First-principles data

We ran DFT (r2SCAN) on Ni at the (112̄3)[11̄00] symmetric tilt grain boundary in hcp Ru (substituting for Ru, 3.63 solute atoms per nm²) (remark: the solute changed the boundary's structure) and found that its shortest Ni-Ru distance is 2.46 Å, its Bader charge of the Ni solute is 0.01 e and its expansion normal to the boundary, relative to the clean one is -0.09 Å.